Calculated properties

formula  system  method  remark  result
V_O defect in the interface region of a-SiO2 on a-InGaZnO4  z = 1.5 Å into a-SiO2 (z = 0 at interface 2), bonding neighbors: 2 Si  HISS  one site in one model; one charge is only metastable; includes a wider rearrangement of the stack; the carrier is trapped on other atoms nearby; a lower state of another sort isn't counted; not converged with the cell's size; the same calculation in HSE06 missed its lab check  defect level (+2/0) above EV of a-InGaZnO4 4.60 eV; defect level (+1/0) above EV of a-InGaZnO4 3.67 eV
an O vacancy with added N near the interface of amorphous Al2O3 on amorphous InGaZnO4  5.1 Å into the amorphous Al2O3 from interface 2  HISS  one site in one model; a metastable level in HSE06; includes a wider rearrangement of the stack; the same calculation in HSE06 missed its lab check  defect level (+3/+2) above EV of a-InGaZnO4 2.28 eV